First-principles data

With r2SCAN+U, we obtain for LiCo$_2$O$_4$ [C2/c, no. 15] a ⟨V$_{Bader}$⟩(Li) of 2.9 Å³, a ⟨V$_{Bader}$⟩(Co) of 6.9 Å³ and a ⟨V$_{Bader}$⟩(O) of 11.6 Å³. With r2SCAN, we obtain for Sc$_6$As$_3$Se$_2$S [C2/m, no. 12] a reflectivity at 450 nm of 33 %, a reflectivity at 550 nm of 28 %, a reflectivity at 633 nm of 25 % and a reflectivity at 650 nm of 24 %. Calculations on CsCl-type RhIn [Pm$\bar{3}$m, no. 221] with r2SCAN yield a reflectivity at 450 nm of 43 %, a reflectivity at 550 nm of 48 %, a reflectivity at 633 nm of 52 % and a reflectivity at 650 nm of 51 %. Calculations on (NH$_4$)$_4$HgBr$_6$ [P4/mnc, no. 128] with r2SCAN with spin–orbit coupling yield a valence-band spin splitting of 0.00 meV, a VB spin-splitting coefficient α of 0.00 eV Å, a conduction band spin-splitting energy of 0.00 meV and a spin-splitting coefficient α$_{CB}$ of 0.00 eV Å. With r2SCAN+U, we obtain for Hg1201 [P4/mmm, no. 123] a principal EFG component V$_{zz}$ at the Ba site of 5.14 ×10²¹ V/m², an asymmetry parameter of the electric field gradient at Ba of 0.00, a Ba quadrupolar coupling constant C$_Q$ (absolute value) of 29.3 MHz, a Ba NQR frequency ν$_{NQR}$ (highest line) of 14.7 MHz, a principal EFG component V$_{zz}$ at the Cu site of -5.64 ×10²¹ V/m² and an asymmetry parameter of the electric field gradient at Cu of 0.00. Calculations on Na2MnVSe4 [P2/m] with r2SCAN yield a principal EFG component V$_{zz}$ at the Mn site of -1.09 ×10²¹ V/m², an asymmetry parameter of the electric field gradient at Mn of 0.89, a Mn quadrupolar coupling constant C$_Q$ (absolute value) of 8.67 MHz, a Mn NQR frequency ν$_{NQR}$ (highest line) of 2.34 MHz, a principal EFG component V$_{zz}$ at the V site of 4.57 ×10²¹ V/m² and an asymmetry parameter of the electric field gradient at V of 0.90. Calculations on CaZrRh [P4/nmm] with r2SCAN yield an E$_f$ of -0.51 eV atom⁻¹. Calculations on Y$_3$RhPt$_2$ZnIn$_2$ [Amm2, no. 38] with r2SCAN yield an E$_f$ of -1.00 eV atom⁻¹. With r2SCAN+rVV10, we obtain for Cs7NbIn3As5 [P-1] an electron DOS effective mass of 2.5 m_e, an effective conduction band density of states (300 K) of 1e+20 cm^-3, an E$_{CB2}$ − E$_{CB1}$ of 0.05 eV, a m$_h$ of 3.2 m_e, a valence band DOS mass of 3.1 m_e and a N$_v$ at 300 K of 1.3e+20 cm^-3. Calculations on MgNb$_5$Ru$_6$ [Immm, no. 71] with r2SCAN yield an interband contribution to ε$_2$ at 0.5 eV of 88, an interband contribution to ε$_2$ at 0.75 eV of 76, an interband contribution to ε$_2$ at 1 eV of 42, an interband contribution to ε$_2$ at 1.25 eV of 31, an interband contribution to ε$_2$ at 1.5 eV of 31 and an interband contribution to ε$_2$ at 2 eV of 34. Calculations on SrCaMgCl$_6$ [P$\bar{3}$1c, no. 163] with HSE06 yield a calculated direct band gap of 6.87 eV and a calculated E$_g$^SOC of 6.86 eV. With r2SCAN, we obtain for olivine-type Mg$_2$SnS$_4$ a bulk modulus (K) of 54.4 GPa. Calculations on Y$_4$Ru$_3$Pt [P4/mmm, no. 123] with r2SCAN yield an average volume per atom of 19.9 Å3/atom. With r2SCAN, we obtain for A15 V$_3$Ir a principal EFG component V$_{zz}$ at the V site of 0.75 ×10²¹ V/m², an asymmetry parameter of the electric field gradient at V of 0.00, a V quadrupolar coupling constant C$_Q$ (absolute value) of 0.944 MHz, a V NQR frequency ν$_{NQR}$ (highest line) of 0.202 MHz and a principal EFG component V$_{zz}$ at the Ir site of 0.00 ×10²¹ V/m². With r2SCAN, we obtain for LaAm$_3$N$_4$ [Cmmm, no. 65] a La-5d N(E$_F$) per eV per La atom of 0.17, a La-4f N(E$_F$) per eV per La atom of 0.018, an Am-6d N(E$_F$) per eV per Am atom of 0.13, an Am-5f N(E$_F$) per eV per Am atom of 1.18 and a N-2p N(E$_F$) per eV per N atom of 0.11. With r2SCAN+rVV10, we obtain for Ta$_3$SeI$_3$Br$_4$ [P3m1, no. 156] a principal EFG component V$_{zz}$ at the I site of -30.5 ×10²¹ V/m², an asymmetry parameter of the electric field gradient at I of 0.84, an I quadrupolar coupling constant C$_Q$ (absolute value) of 508 MHz and an I NQR frequency ν$_{NQR}$ (highest line) of 138 MHz. Calculations on Sc$_6$Ge$_2$AsSe$_3$ [C2/m, no. 12] with r2SCAN yield an ε$_1$ at 633 nm of 5.3 and an ε″(633 nm) of 14. Calculations on UPuRuPd [F$\bar{4}$3m, no. 216] with r2SCAN yield a modulus of the Pu atomic spin moment with SO coupling of 4.10 μB. With r2SCAN, we obtain for La$_4$SnCSb [Cmcm, no. 63] an E$_F$-referenced center of mass of the occupied Sb 5p partial DOS of -2.59 eV. With r2SCAN, we obtain for Sc$_2$Ta$_3$C$_4$ [C2/m, no. 12] a volume-normalised absorption cross-section of a small spherical particle in water over 400–700 nm of 16 μm²/μm³ and a volume-normalised absorption cross-section of a small spherical particle in water over 700–1350 nm of 6.4 μm²/μm³. Calculations on VRh8Pt2 [P-1] with r2SCAN yield a distance between the nearest vanadium and platinum atoms of 2.65 Å, a distance between the nearest rhodium and platinum atoms of 2.66 Å, a nearest-neighbour spacing d(Rh–Rh) of 2.67 Å and a distance between the nearest vanadium and rhodium atoms of 2.68 Å. With r2SCAN, we obtain for TaNbW$_2$B$_4$ [Pmm2, no. 25] a shear modulus of elasticity of 212 GPa, a Young's modulus of elasticity of 523 GPa, a transverse contraction ratio of 0.23, a crystal density of 13.2 g cm⁻³, a bulk modulus (K) of 322 GPa and a universal anisotropy of 0.13. Calculations on BaAu$_4$Al$_4$ [I4/m, no. 87] with r2SCAN yield an interband contribution to ε$_2$ at 0.5 eV of 31, an interband contribution to ε$_2$ at 0.75 eV of 35, an interband contribution to ε$_2$ at 1 eV of 33, an interband contribution to ε$_2$ at 1.25 eV of 30, an interband contribution to ε$_2$ at 1.5 eV of 27 and an interband contribution to ε$_2$ at 2 eV of 29. With r2SCAN, we obtain for Y$_4$CAsS$_2$ [I4/mmm, no. 139] a ⟨V$_{Bader}$⟩(Y) of 15.0 Å³, a ⟨V$_{Bader}$⟩(C) of 23.5 Å³, a ⟨V$_{Bader}$⟩(As) of 31.8 Å³ and a ⟨V$_{Bader}$⟩(S) of 26.5 Å³.